Within HISS, interstitial H near the interface of monoclinic ZrO2(001) on amorphous SiO2 (0.9 Å into the amorphous SiO2 from interface 1, bonded to 1 O at charge +1, bonded to 1 Si at charge -1) (remark: one site in one model; shallow levels aren't counted; includes a wider rearrangement of the stack; its depth differs with its charge) is found to have a stable charge with the Fermi level at the VBM of monoclinic ZrO2 of 1 e and a stable charge with the Fermi level at the CBM of monoclinic ZrO2 of -1 e.

Within r2SCAN+rVV10, butyl(dimethylamino)dimethylsilane adsorbed on bare W(110) (1.13 nm² cell) (remark: crowded by its periodic images) is found to have a change in the cell's dipole moment on adsorption (positive if its positive end points outward) of 0.97 e Å, a change in work function on adsorption of -1.54 eV, a zero-point correction to the adsorption energy of -0.03 eV and a harmonic entropy of adsorption (250 °C, 1 bar) of -235 J/(mol K).

Within DFT (r2SCAN), Ti-doped Pbcn Hf0.5Zr0.5O2 (9.38 cat.% Ti) (stress-free, one quasi-random Zr15Hf14Ti3O64 cell) (remark: not checked against measurements) is found to have a shortest edge of the pseudocubic cell of 4.916 Å, a middle edge of the pseudocubic cell of 5.192 Å and a longest edge of the pseudocubic cell of 5.699 Å.

Within r2SCAN+rVV10, the reaction Si-O + HBr → Si-Br + H-O of one molecule with one Si-O bond in methylated silica glass (SiCOH) with three Si atoms for every two methyl groups (simulation cell Si27C18O45H54) (at one 1.65 Å bond picked for a low transition state, with the attacked Si bonded to 3 O and 1 C, and the leaving O to 2 Si at an angle of 127° to the bond, with the molecule beside it, before it reacts) (remark: the glass is a bond-switching model) is found to have a distance from the attacked Si to the leaving O of 1.67 Å, a distance from the attacked Si to the molecule's Br of 3.67 Å, a distance from the molecule's Br to the transferred H of 1.46 Å and a distance from the leaving O to the transferred H of 1.73 Å.